Simulation summary

TlIF6 (R-3m)
functional: r2SCAN meta-GGA
ion-clamped dielectric constant (r²SCAN): 2.76